Simulation summary

When Al<sub>2</sub>Te<sub>3</sub>Se<sub>2</sub> (Cm, #8) is calculated with HSE06 (remark: doubtful: it includes the strain energy of another functional's geometry), the energy of mixing from Al2Se5 and Al2Te5 in the I4/m structure is 74.28 meV/atom.